{"compound": "Si replacing C near the SiO₂/4H-SiC interfaces on both polar faces (model 3)", "system": "SiO₂/4H-SiC(0001̄) (C face) interface 2, site in the 4H-SiC 3.0 Å from the interface, 4 Si neighbours", "method": "HISS", "remark": "one site in one model; one charge is only metastable; the same calculation in HSE06 missed its lab check", "ε(+2/+1) − E_VBM, 4H-SiC [eV]": -0.10}